Calculations on ordered Sc0.25Al0.75N in Pm-3m, No. 221 with r2SCAN meta-GGA yield a cell volume per atom of 9.2 Å^3/atom.

With AM05, we obtain for the (110) surface of Fe2CoNi in P4/mmm (4.1 Å film) a magnetization M of 2.06 μ_B/atom.

With MACE-MPA-0 (machine-learned potential), we obtain for PdPtW in Imm2, No. 44 a formation enthalpy of -0.26 eV atom⁻¹.

With DFT (PBEsol), we obtain for SnGeSeTe in R3m a bulk elastic modulus of 45 GPa.

With DFT (PBE), we obtain for a two-dimensional crystal of BiSbTe3 an IP of 5.10 eV.

Calculations on GeSi2N4 in P2_1/m, No. 11 with PET-MAD-S 1.6 (machine-learned potential) yield a cell volume per atom of 11.0 Å^3/atom.

With MACE-MPA-0 (machine-learned potential), we obtain for EuAg3Au2 in Cmmm a bulk elastic modulus of 71 GPa.

With HSE06@PBE, we obtain for the (010) face of AlBN2 in Cm, No. 8 (thickness t = 6.8 Å) an EA of 2.37 eV.

Calculations on the (11-20) surface of Cu4Al3 in R-3m (4.0 Å film) with EAM (force field) yield a surface energy σ of 1.45 J/m2.

Calculations on Pt2LaSi in R-3m, No. 166 with DFT (PBEsol) yield a density of states within about 0.4 eV of the Fermi energy of 0.492 states/eV per atom.

Calculations on a neutral Re interstitial in hcp Re in P63/mmc (36-atom cell, from the pure elements) with DFT-LDA (remark: doubtful: it includes the strain energy of another functional's geometry) yield a formation energy E_f of 9.02 eV.

With DFT (PBEsol), we obtain for a neutral Co vacancy defect (4-fold site) in Co7Hf4Ge6 in Im-3m, No. 229 (34-atom supercell) an average outward relaxation of the first-neighbor shell around the defect of -0.075 Å and a largest atomic shift in the host crystal of 0.075 Å.

With PBE0@PBE, we obtain for ordered MoS1.25Se0.75 in P3m1, No. 156 a calculated largest eigenvalue gap in the neighborhood of the Fermi level of 1.669 eV and a calculated electronic gap between occupied and empty levels of 1.669 eV.

Calculations on the (100) face of K4OI2 in I4/mmm, No. 139 (thickness t = 13.4 Å) with DFT (PBE) yield an average nearest-neighbor distance of 2.901 Å, a z_max − z_min of the slab's atomic positions of 10.99 Å and a shortest nearest-neighbor distance of 2.570 Å.

With DFT (PBE), we obtain for ZrSi2N4 in Pm, No. 6 a cell length a of 7.857 Å, a unit-cell parameter b of 3.087 Å and a c-axis lattice parameter of 7.865 Å.

With HSE06+D3(BJ), we obtain for Ge substituting for Al in AlSb in P3m1 (1 in 18) (remark: doubtful) a cell spin magnetic moment of 1 μ_B.